Computed values

substitutional fluorine impurity (F_O) in amorphous InGaZnO4 prepared by melt quenching at 3 K/ps, mean of the values at the individual sites by HSE06 (remark: a learned potential made the glass; not checked against measurements; some of the neutral vacancies are shallow in r2SCAN, and may ionise in a larger cell) -> Fermi level, counted upwards from the conduction band minimum, at which the ion takes two electrons and parts into a neutral O vacancy and a distant ion (charge +1) 0.63 eV
F_O in amorphous In-Ga oxide (In:Ga = 1:5), O site originally coordinated by two Ga at 1.84 and 1.87 Å and one In at 2.09 Å by HISS (remark: a learned potential made the glass; not checked against measurements; one site in one model; includes a lasting rearrangement of the glass) -> Fermi level, counted upwards from the conduction band minimum, at which the ion takes two electrons and parts into a neutral O vacancy and a distant ion (charge +1) 0.37 eV
Cl_O in amorphous In-Ga-Zn-O (In:Ga:Zn = 1:2:1), mean of the values at the individual sites by HSE06 (remark: a learned potential made the glass; not checked against measurements; the sites that gave a value needn't be typical) -> Fermi level, counted upwards from the conduction band minimum, at which the ion takes two electrons and parts into a neutral O vacancy and a distant ion (charge +1) 0.46 eV
F_O in amorphous In-Ga-Zn-O (In:Ga:Zn = 4:1:1), first shell of the O site before the defect is introduced: Zn at 1.96 Å, In at 2.09, 2.14 and 2.20 Å by DD-PBE0 (remark: a learned potential made the glass; not checked against measurements; one site in one model) -> Fermi level, counted upwards from the conduction band minimum, at which the ion takes two electrons and parts into a neutral O vacancy and a distant ion (charge +1) 0.56 eV
F_O in amorphous In-Ga-Zn-O (In:Ga:Zn = 1:3:6), O site originally coordinated by two Ga at 1.82 and 1.83 Å and one Zn at 1.98 Å by HSE06 (relaxed in HSE06) (remark: a learned potential made the glass; not checked against measurements; one site in one model) -> Fermi level, counted upwards from the conduction band minimum, at which the ion takes two electrons and parts into a neutral O vacancy and a distant ion (charge +1) -0.05 eV
Cl on O's site in amorphous In-Ga-Zn oxide (In:Ga:Zn = 1:4:1), mean over sites by r2SCAN (remark: a learned potential made the glass; not checked against measurements; the sites that gave a value needn't be typical; some of the neutral vacancies are shallow in r2SCAN, and may ionise in a larger cell) -> Fermi level, counted upwards from the conduction band minimum, at which the ion takes two electrons and parts into a neutral O vacancy and a distant ion (charge +1) 0.52 eV
F_O in amorphous In-Ga-Zn-O (In:Ga:Zn = 2:1:3), parent site O, CN = 3: Ga (1.78 Å), Zn (1.88 Å), Zn (1.97 Å) by HISS (remark: a learned potential made the glass; not checked against measurements; one site in one model) -> Fermi level, counted upwards from the conduction band minimum, at which the ion takes two electrons and parts into a neutral O vacancy and a distant ion (charge +1) 0.41 eV
F_O in amorphous In-Ga-Zn-O (In:Ga:Zn = 1:3:2), first coordination shell of the O site before defect formation: Ga 1.79 Å, Zn 1.94 Å, Zn 2.10 Å, In 2.41 Å by HSE06 (remark: a learned potential made the glass; not checked against measurements; one site in one model) -> Fermi level, counted upwards from the conduction band minimum, at which the ion takes two electrons and parts into a neutral O vacancy and a distant ion (charge +1) -0.02 eV
F_O in amorphous In-Ga-Zn-O (In:Ga:Zn = 5:1:3), site: O, original bond lengths: O–Zn 1.90 and 2.10 Å, O–In 2.11 and 2.15 Å by r2SCAN (remark: a learned potential made the glass; not checked against measurements; one site in one model) -> Fermi level, counted upwards from the conduction band minimum, at which the ion takes two electrons and parts into a neutral O vacancy and a distant ion (charge +1) 0.94 eV
F_O in amorphous Ga-Zn oxide (Ga:Zn = 5:1), at the position of a host O atom formerly bound to Ga (1.83 Å), Ga (1.84 Å) and Ga (1.92 Å) by HSE06 (remark: a learned potential made the glass; not checked against measurements; one site in one model; includes a lasting rearrangement of the glass) -> Fermi level, counted upwards from the conduction band minimum, at which the ion takes two electrons and parts into a neutral O vacancy and a distant ion (charge +1) -0.67 eV
F on O's site in amorphous In-Zn oxide (In:Zn = 1:1), mean over sites by r2SCAN (remark: a learned potential made the glass; not checked against measurements; the sites that gave a value needn't be typical; some of the neutral vacancies are shallow in r2SCAN, and may ionise in a larger cell) -> Fermi level, counted upwards from the conduction band minimum, at which the ion takes two electrons and parts into a neutral O vacancy and a distant ion (charge +1) 0.89 eV
F_O in amorphous In-Ga-Zn-O (In:Ga:Zn = 3:2:1), first shell of the O site before the defect is introduced: Ga at 1.97 Å, In at 2.12, 2.19 and 2.22 Å by HSE06 (remark: a learned potential made the glass; not checked against measurements; one site in one model) -> Fermi level, counted upwards from the conduction band minimum, at which the ion takes two electrons and parts into a neutral O vacancy and a distant ion (charge +1) 0.73 eV
F on O's site in amorphous Ga-Zn oxide (Ga:Zn = 1:2), mean over sites by HISS (remark: a learned potential made the glass; not checked against measurements) -> Fermi level, counted upwards from the conduction band minimum, at which the ion takes two electrons and parts into a neutral O vacancy and a distant ion (charge +1) -0.06 eV
Cl on O's site in amorphous In2O3, at an O site originally bonded to In at 2.05 Å, In at 2.11 Å, In at 2.20 Å, In at 2.23 Å by HSE06 (remark: a learned potential made the glass; not checked against measurements; one site in one model) -> Fermi level, counted upwards from the conduction band minimum, at which the ion takes two electrons and parts into a neutral O vacancy and a distant ion (charge +1) 0.64 eV
F_O in amorphous In-Ga-Zn-O (In:Ga:Zn = 5:1:6), on the oxygen site formerly bound to zinc at 2.02 and 2.24 Å and to indium at 2.14 and 2.36 Å by HISS (remark: a learned potential made the glass; not checked against measurements; one site in one model) -> Fermi level, counted upwards from the conduction band minimum, at which the ion takes two electrons and parts into a neutral O vacancy and a distant ion (charge +1) 0.40 eV
F_O in amorphous In-Ga-Zn-O (In:Ga:Zn = 2:1:1), site: O, original bond lengths: O–Zn 1.91 and 1.95 Å, O–In 2.18 and 2.28 Å by HISS (remark: a learned potential made the glass; not checked against measurements; one site in one model) -> Fermi level, counted upwards from the conduction band minimum, at which the ion takes two electrons and parts into a neutral O vacancy and a distant ion (charge +1) 0.65 eV